We ran r²SCAN on AgRhS$_2$ (P2$_1$/m) and found that its E$_{hull}$ is 0.0 meV per atom, its atomization energy per atom is 4.02 eV per atom and its crystal density is 5.90 g/cc.